{"compound": "triclinic lanthanum osmium iodide (La6OsI10)", "space_group": "P-1, no. 2", "method": "HSE06", "calculated band gap [eV]": 0.70}
{"compound": "tetragonal calcium praseodymium sulfide (CaPr2S4)", "space_group": "I-42d, no. 122", "method": "HSE06", "remark": "4f levels left out", "calculated band gap [eV]": 2.94}